Calculated properties

## aqueous-phase ligand exchange [Zn(H2O)6]²⁺ + C2H3O2⁻ → [Zn(C2H3O2)(H2O)5]⁺ + H2O, ligand, in any protonation state: acetate
PBE0-D3(BJ)/SMD//B3LYP-D4 with 12 explicit outer waters results
remark: the same calculation in ωB97M-V/SMD missed its lab check; the method's mean absolute error on like measurements is 2.2 log units
log K for binding at 25 °C: 3.0

## Ge in place of one Al atom 2.4 Å below the Al(111) surface
rev-vdW-DF2 results
remark: this method missed its lab check on pure metals
Ge_Al defect formation energy with chemical potentials from solid Ge and solid Al: 0.34 eV
energy change on moving the impurity to this site from an equivalent site 4.7 Å below the surface: -0.06 eV

## Al3Ti (space group I4/mmm), solute Sn atoms, rich conditions defined by equilibrium with the elemental solids or by vacancy formation energies falling to zero, other intermetallic or compound phases disregarded
RPBE on r2SCAN geometries results
remark: the same calculation in r2SCAN missed its lab check; this route is in doubt
Ti-rich equilibrium activation enthalpy of diffusion via V_Al, with its most stable site as the zero of energy: 2.36 eV
Q (V_Al mechanism, equilibrium, Al-rich, from the most stable site): 2.88 eV

## initially bare bixbyite In2O3(111), after adsorbing 6.8 H per nm², 1.78 nm² cell
HSE06//r2SCAN+rVV10 results
remark: a rebuilt layer, which a real surface needn't reach; electrons probably enter the slab's conduction band, so it's sensitive to the cell and method; its electronic state is in doubt
valence band maximum of the slab's upper half relative to vacuum: -3.39 eV
lowest unoccupied eigenvalue of the upper half of the slab, aligned to the vacuum level: -3.24 eV